[r2SCAN] CV2 (P-3m1): ρ(300 K) = 23.1 μΩ cm
[r2SCAN] YPt6B2 (yttrium platinum boride) (P6/mmm): ρ(300 K) = 8.2 μΩ cm